| crystal | case | functional | remark | result |
|---|---|---|---|---|
| amorphous ternary oxide containing gallium and zinc in a mole ratio of 1 to 2 | O atom (bonded to 1 Ga and 2 Zn; 2.47 Å from the defect) at an O vacancy holding one H (charge -1; as H on metal; the missing O was bonded to 1 Ga and 3 Zn; nearest metals Zn at 1.7 Å, Ga at 1.9 Å, Zn at 1.9 Å, Zn at 2.0 Å and Zn at 3.5 Å) | LAK on r²SCAN geometries | such values missed their lab check; a learned potential made the glass; it may ionize in a larger cell; metals trap two of the electrons, and in HSE06 such forms are almost never as stable as charge +1 | C_Q (e²qQ/h) of ¹⁷O 4.20 MHz |
| amorphous ternary oxide containing indium and gallium in a mole ratio of 1 to 2 | O atom (bonded to 2 In and 2 Ga; 3.36 Å from the defect) at an O vacancy (charge +2; the missing O was bonded to 1 In and 2 Ga; nearest metals Ga at 2.4 Å, In at 2.5 Å, Ga at 2.5 Å, In at 3.1 Å and Ga at 3.6 Å) | r²SCAN | such values missed their lab check; a learned potential made the glass; includes a lasting rearrangement of the glass | C_Q (e²qQ/h) of ¹⁷O 3.46 MHz; electric-field-gradient (EFG) asymmetry η 0.56 |
| amorphous ternary oxide containing gallium and zinc in a mole ratio of 1 to 5 | O atom (bonded to 4 Zn; 3.04 Å from the defect) at an O vacancy holding one H (charge -1; as H on metal; the missing O was bonded to 4 Zn; nearest metals Zn at 1.6 Å, Zn at 1.7 Å, Zn at 1.7 Å, Zn at 2.2 Å and Zn at 3.5 Å) | LAK on r²SCAN geometries | such values missed their lab check; a learned potential made the glass; metals trap two of the electrons, and in HSE06 such forms are almost never as stable as charge +1 | C_Q (e²qQ/h) of ¹⁷O -1.83 MHz |
| amorphous ternary oxide containing gallium and zinc in a mole ratio of 5 to 1 | O atom (bonded to 1 Ga and 2 Zn; 3.42 Å from the defect) at interstitial H (charge -1; as a hydroxyl; nearest metals Ga at 2.5 Å, Ga at 2.8 Å, Ga at 2.8 Å, Ga at 2.8 Å and Zn at 3.2 Å) | LAK on r²SCAN geometries | such values missed their lab check; a learned potential made the glass; metals trap two of the electrons | C_Q (e²qQ/h) of ¹⁷O 4.95 MHz |
| amorphous Ga<sub>2</sub>O<sub>3</sub> | O atom (bonded to 3 Ga; 3.11 Å from the defect) at an O vacancy holding one H (charge +1; as H on metal; the missing O was bonded to 3 Ga; nearest metals Ga at 1.9 Å, Ga at 2.2 Å, Ga at 2.6 Å, Ga at 2.7 Å and Ga at 2.9 Å) | r²SCAN | such values missed their lab check; a learned potential made the glass | C_Q (e²qQ/h) of ¹⁷O 5.17 MHz; electric-field-gradient (EFG) asymmetry η 0.68 |
| amorphous indium gallium zinc oxide with an atomic ratio of In:Ga:Zn = 5:1:3 | O atom (bonded to 3 In; 3.54 Å from the defect) at interstitial H (charge -1; as a hydroxyl; nearest metals Zn at 2.6 Å, In at 2.6 Å, Ga at 2.6 Å, Zn at 2.6 Å and Ga at 2.7 Å) | r²SCAN | such values missed their lab check; a learned potential made the glass; it may ionize in a larger cell; metals trap two of the electrons, and in HSE06 such forms are almost never as stable as charge +1; includes a lasting rearrangement of the glass | C_Q (e²qQ/h) of ¹⁷O 4.61 MHz; electric-field-gradient (EFG) asymmetry η 0.23 |
| amorphous ternary oxide containing gallium and zinc in a mole ratio of 1 to 1 | O atom (bonded to 1 Ga and 3 Zn; 2.84 Å from the defect) at an O vacancy (charge +2; the missing O was bonded to 2 Ga and 1 Zn; nearest metals Zn at 2.0 Å, Ga at 2.2 Å, Ga at 2.9 Å, Zn at 3.3 Å and Ga at 3.5 Å) | r²SCAN | such values missed their lab check; a learned potential made the glass | C_Q (e²qQ/h) of ¹⁷O 1.77 MHz; electric-field-gradient (EFG) asymmetry η 0.59 |
| amorphous indium gallium zinc oxide with an atomic ratio of In:Ga:Zn = 1:4:1 | O atom (bonded to 2 In and 1 Ga; 3.11 Å from the defect) at an O vacancy (charge +2; the missing O was bonded to 2 Ga and 1 Zn; nearest metals Ga at 2.0 Å, Ga at 2.3 Å, Ga at 2.6 Å, Zn at 2.7 Å and In at 3.4 Å) | LAK on r²SCAN geometries | such values missed their lab check; a learned potential made the glass; includes a lasting rearrangement of the glass | C_Q (e²qQ/h) of ¹⁷O 5.96 MHz |
| amorphous indium gallium zinc oxide with an atomic ratio of In:Ga:Zn = 3:1:1 | O atom (bonded to 2 In and 1 Ga; 3.96 Å from the defect) at an O vacancy with one H 2.1 Å away (charge -1; as H on metal; the missing O was bonded to 1 In and 3 Zn; the metals nearest to the vacant site are Zn at 1.6 Å, Zn at 1.9 Å, In at 2.0 Å, Zn at 2.7 Å and Zn at 3.3 Å) | r²SCAN | such values missed their lab check; a learned potential made the glass; it may ionize in a larger cell; metals trap two of the electrons, and in HSE06 such forms are almost never as stable as charge +1 | C_Q (e²qQ/h) of ¹⁷O 3.05 MHz; electric-field-gradient (EFG) asymmetry η 0.28 |
| amorphous ternary oxide containing indium and gallium in a mole ratio of 1 to 5 | O atom (of a hydroxyl; neighbours Ga at 1.92 Å (which has 5 O), In at 2.12 Å (5 O); H at 0.968 Å; 0.97 Å from the defect) at an O vacancy holding two H (charge +2; as one H on metal and a hydroxyl; the missing O was bonded to 3 Ga; nearest metals Ga at 1.9 Å, Ga at 1.9 Å, Ga at 3.1 Å, Ga at 3.8 Å and Ga at 3.9 Å) | r²SCAN | such values missed their lab check; a learned potential made the glass; the sign means little, as η is near 1 | C_Q (e²qQ/h) of ¹⁷O -5.88 MHz; electric-field-gradient (EFG) asymmetry η 0.93 |
| amorphous indium gallium zinc oxide with an atomic ratio of In:Ga:Zn = 5:1:6 | O atom (bonded to 3 In and 1 Zn; 2.98 Å from the defect) at an O vacancy with one H 3.3 Å away (charge -1; as H on metal; the missing O was bonded to 2 In and 2 Zn; the metals nearest to the vacant site are In at 1.6 Å, Zn at 1.8 Å, Zn at 2.0 Å, Zn at 2.3 Å and Zn at 3.6 Å) | HSE06 on r²SCAN geometries | such values missed their lab check; a learned potential made the glass; it may ionize in a larger cell; metals trap two of the electrons, and in HSE06 such forms are almost never as stable as charge +1 | C_Q (e²qQ/h) of ¹⁷O 2.83 MHz |
| non-crystalline InGaZnO<sub>4</sub> formed by cooling at 3 kelvin per picosecond | O atom (neighbours Zn at 1.97 Å (which has 4 O), In at 2.15 Å (5 O), In at 2.18 Å (3 O), Zn at 2.27 Å (5 O); 3.51 Å from the defect) at an O vacancy holding one H (charge -1; as H on metal; the missing O was bonded to 1 In, 1 Ga and 1 Zn; nearest metals Ga at 1.6 Å, In at 1.9 Å, Zn at 1.9 Å, Ga at 3.2 Å and In at 3.5 Å) | r²SCAN | such values missed their lab check; a learned potential made the glass; metals trap two of the electrons, and in HSE06 such forms are almost never as stable as charge +1; includes a lasting rearrangement of the glass | C_Q (e²qQ/h) of ¹⁷O 3.49 MHz; electric-field-gradient (EFG) asymmetry η 0.28 |
| amorphous In-Ga-Zn oxide (In:Ga:Zn = 3:2:1) | O atom (bonded to 2 In and 1 Ga; 3.34 Å from the defect) at interstitial H (charge -1; as H on metal; nearest metals Zn at 1.7 Å, In at 2.0 Å, Ga at 3.0 Å, In at 3.3 Å and Zn at 3.4 Å) | HSE06 on r²SCAN geometries | such values missed their lab check; a learned potential made the glass; usually not the lowest form at this charge; includes a lasting rearrangement of the glass | C_Q (e²qQ/h) of ¹⁷O 6.35 MHz |
| amorphous indium gallium zinc oxide with an atomic ratio of In:Ga:Zn = 2:1:1 | O atom (bonded to 3 In and 1 Zn; 3.97 Å from the defect) at an O vacancy with one H 2.3 Å away (charge -1; as H on metal; the missing O was bonded to 1 In, 1 Ga and 1 Zn; the metals nearest to the vacant site are Ga at 1.6 Å, In at 1.8 Å, Zn at 2.6 Å, Zn at 2.9 Å and Ga at 3.4 Å) | HSE06 on r²SCAN geometries | such values missed their lab check; a learned potential made the glass; metals trap two of the electrons, and in HSE06 such forms are almost never as stable as charge +1 | C_Q (e²qQ/h) of ¹⁷O -1.66 MHz |
| amorphous indium gallium zinc oxide with an atomic ratio of In:Ga:Zn = 2:1:2 | O atom (bonded to 1 In and 2 Ga; 3.43 Å from the defect) at an O vacancy (charge +2; the missing O was bonded to 2 In and 1 Ga; nearest metals Ga at 2.0 Å, In at 2.4 Å, In at 2.4 Å, Zn at 3.1 Å and Ga at 3.3 Å) | HSE06 on r²SCAN geometries | such values missed their lab check; a learned potential made the glass | C_Q (e²qQ/h) of ¹⁷O 5.32 MHz |
| amorphous indium gallium zinc oxide with an atomic ratio of In:Ga:Zn = 1:3:2 | O atom (bonded to 1 In, 1 Ga and 2 Zn; 3.05 Å from the defect) at an O vacancy (charge +2; the missing O was bonded to 1 In, 1 Ga and 2 Zn; nearest metals Ga at 2.0 Å, Zn at 2.1 Å, Zn at 2.5 Å, In at 2.7 Å and Ga at 3.5 Å) | HSE06 on r²SCAN geometries | such values missed their lab check; a learned potential made the glass; includes a lasting rearrangement of the glass; the sign means little, as η is near 1 | C_Q (e²qQ/h) of ¹⁷O 2.69 MHz |
| amorphous indium gallium zinc oxide with an atomic ratio of In:Ga:Zn = 1:3:6 | O atom (bonded to 2 Ga and 1 Zn; 3.23 Å from the defect) at an O vacancy (charge 0; the missing O was bonded to 1 Ga and 3 Zn; nearest metals Zn at 1.5 Å, Ga at 2.2 Å, Zn at 2.4 Å, Zn at 2.6 Å and Ga at 3.1 Å) | HSE06 on r²SCAN geometries | such values missed their lab check; a learned potential made the glass; it may ionize in a larger cell | C_Q (e²qQ/h) of ¹⁷O 4.46 MHz |
| amorphous ternary oxide containing indium and zinc in a mole ratio of 1 to 2 | O atom (bonded to 2 In and 2 Zn; 2.53 Å from the defect) at an O vacancy (charge +2; the missing O was bonded to 1 In and 3 Zn; nearest metals Zn at 1.8 Å, In at 2.5 Å, Zn at 2.5 Å, Zn at 2.6 Å and In at 3.3 Å) | HSE06 on r²SCAN geometries | such values missed their lab check; a learned potential made the glass; includes a lasting rearrangement of the glass | C_Q (e²qQ/h) of ¹⁷O 3.64 MHz |
| amorphous In<sub>2</sub>O<sub>3</sub> | O atom (bonded to 4 In; 3.00 Å from the defect) at an O vacancy (charge +2; the missing O was bonded to 3 In; nearest metals In at 2.1 Å, In at 2.2 Å, In at 2.4 Å, In at 2.8 Å and In at 3.3 Å) | HSE06 on r²SCAN geometries | such values missed their lab check; a learned potential made the glass; the sign means little, as η is near 1 | C_Q (e²qQ/h) of ¹⁷O 2.85 MHz |
| amorphous ternary oxide containing indium and zinc in a mole ratio of 1 to 1 | O atom (bonded to 2 In and 2 Zn; to 2 In and 3 Zn without the defect; 3.85 Å from the defect) at interstitial H (charge -1; as H on metal; nearest metals In at 1.8 Å, Zn at 2.6 Å, In at 3.1 Å, Zn at 3.1 Å and Zn at 3.1 Å) | r²SCAN | such values missed their lab check; a learned potential made the glass; usually not the lowest form at this charge | C_Q (e²qQ/h) of ¹⁷O 1.66 MHz; electric-field-gradient (EFG) asymmetry η 0.86 |
| amorphous ternary oxide containing gallium and zinc in a mole ratio of 2 to 1 | O atom (bonded to 3 Ga; 3.48 Å from the defect) at an O vacancy (charge 0; the missing O was bonded to 3 Ga; nearest metals Ga at 1.4 Å, Ga at 1.9 Å, Ga at 2.7 Å, Zn at 3.2 Å and Ga at 3.5 Å) | LAK on r²SCAN geometries | such values missed their lab check; a learned potential made the glass; the sign means little, as η is near 1 | C_Q (e²qQ/h) of ¹⁷O 4.80 MHz |
| amorphous ternary oxide containing indium and zinc in a mole ratio of 1 to 5 | O atom (bonded to 1 In and 3 Zn; 2.69 Å from the defect) at interstitial H (charge -1; as H on metal; nearest metals Zn at 1.6 Å, In at 1.9 Å, Zn at 2.2 Å, Zn at 3.1 Å and In at 3.2 Å) | HSE06 on r²SCAN geometries | such values missed their lab check; a learned potential made the glass; usually not the lowest form at this charge; includes a lasting rearrangement of the glass | C_Q (e²qQ/h) of ¹⁷O -2.36 MHz |
| amorphous indium gallium zinc oxide with an atomic ratio of In:Ga:Zn = 10:1:1 | O atom (bonded to 3 In; 2.54 Å from the defect) at interstitial H (charge -1; as a hydroxyl; nearest metals In at 2.7 Å, In at 2.8 Å, In at 2.8 Å, In at 3.0 Å and In at 3.0 Å) | LAK on r²SCAN geometries | such values missed their lab check; a learned potential made the glass; metals trap two of the electrons, and in HSE06 such forms are almost never as stable as charge +1; includes a lasting rearrangement of the glass | C_Q (e²qQ/h) of ¹⁷O 4.80 MHz |
| amorphous indium gallium zinc oxide with an atomic ratio of In:Ga:Zn = 2:3:1 | O atom (bonded to 1 In, 1 Ga and 1 Zn; to 1 In, 1 Ga and 2 Zn without the defect; 3.98 Å from the defect) at interstitial H (charge +1; as a hydroxyl; nearest metals Ga at 2.5 Å, Zn at 2.6 Å, Zn at 2.8 Å, In at 2.9 Å and In at 2.9 Å) | HSE06 on r²SCAN geometries | such values missed their lab check; a learned potential made the glass | C_Q (e²qQ/h) of ¹⁷O 5.06 MHz |